When the Sc_Al defect in corundum (Al₂O₃) (most favourable atomic arrangement for each defect charge) is calculated with HSE (remark: the supercell may bias an open shell's anisotropy; not checked against measurements), the linear strain dependence of the formation energy under in-plane biaxial tension on (001), defect charge +1, Fermi level pinned at the valence band edge is -188 meV/%, the dE_f/dε for uniaxial stress ∥ [100] (ε > 0 in tension, q = +1, EF = E_VBM, min. over orientations) is -71 meV/% and the formation energy change per unit tensile strain under [100] uniaxial stress, highest value over orientations, q = +1, EF at the valence band maximum is -57 meV/%.
We ran HSE on Mn on Al's site in rhombohedral LaAlO3 in R-3c (in its lowest form at each charge) (remark: rough, as the host's stress is far from linear; the supercell may bias an open shell's anisotropy; not checked against measurements) and found that its slope of the defect formation energy versus biaxial strain in the (001) plane (tensile positive) for charge state 0 is -123 meV/%, its strain sensitivity of the defect formation energy under [100] uniaxial tensile stress, signed minimum over orientations (q = 0) is -39 meV/% and its rate of change of the formation energy with uniaxial-stress tensile strain along [100], q = 0, highest value over orientations is -14 meV/%.